Simulation summary

GaInRb₂Se₄ (I4̄2m) by AM05 → computed smallest direct gap 1.951 eV
strontium hafnium selenide (Pm3̄m) by PBE → Poisson's ratio (Hill average) 0.291, longitudinal speed of sound in a polycrystal 4.222 km/s, transverse speed of sound in a polycrystal 2.291 km/s, elastic Debye temperature 249.3 K
AlPtMo₃Nb₃ (Pmm2), biaxially strained by -0.75% in the (100) plane by PBEsol → volume 15.8 Å³ per atom
MoMnCN (P6̄m2), [0001], [11̄00] shear strain component = +2.25% by PBEsol → net moment 0.43 μB per atom
Ni₂PdRuSi₄ (Pm) by PBEsol → mean distance from the Ru site to its 10 nearest neighbours 2.568 Å
titanium orthosilicate (P6₃mc), biaxially strained by -0.5% in the (0001) plane by PBEsol → strain normal to the (0001) plane 0.586 %
ordered Mg₀.₅Zn₀.₅O (P3m1), biaxially strained by +1.6% in the (0001) plane by r2SCAN+rVV10 → volume 11.8 Å³ per atom
MoHf₅C₄ (P3̄m1) by PBE → computed band gap 0.00 eV
NbW3SSe7 (P3m1), +2% uniaxial strain along [1-100] by LDA (remark: doubtful) → density of states within about 0.4 eV of the Fermi level 0.214 states/eV per atom
SnHf₂GeO₈ (Cmmm) by rev-vdW-DF2 → hole mass (harmonic mean over directions) 1.783 m_e
IrCu (P-6m2), +2.25% biaxial strain in the (0001) plane by PBEsol → computed band gap 0.00 eV
β-SnSe (Cmcm), +0.8% biaxial strain in the (010) plane by rev-vdW-DF2 → lowest optical phonon at the zone centre (negative if imaginary) -52.14 cm⁻¹
Al₃GaP₃As (Cm), biaxially strained by -1% in the (001) plane by GLLB-SC → computed band gap 2.36 eV
GaBiAu₂O₄ (P3̄m1) by HSE06 → computed band gap 1.39 eV
GeBiInTe₄, 2D slab by MACE-MPA-0 (machine-learned potential) → energy of formation -0.22 eV per atom
ordered Hf₀.₂₅Zr₀.₇₅O₂ (P4̄m2), +3.6% [001] uniaxial strain by HSE06@PBE → computed smallest direct gap 6.252 eV